Within MEAM (force field), β-nickel monoaluminide (+0.5% (001) biaxial strain) (remark: without LO-TO splitting) is found to have a highest zone-center phonon frequency of 306 cm-1.

cubic BaSrZrGeO₆ (F4̄3m, no. 216) was studied in MACE-MPA-0 (machine-learned potential), where its volume equals 13.3 Å³/atom.

Within MACE-MPA-0+D3(BJ) (machine-learned potential), InSc3N4 (Pmm2) (+2% biaxial strain in the (001) plane) is found to have an energy relative to the unstrained cell of 7.075 meV/atom and a mean in-plane stress, positive in tension of 4.073 GPa.

orthorhombic copper cadmium zinc oxide (CuCd₂ZnO₄) (Amm2, no. 38) was studied in PW91 (remark: doubtful), where its density of states within about 0.2 eV of the Fermi level equals 0.078 states/eV per atom and its spin polarisation near the Fermi level equals 14.93 %.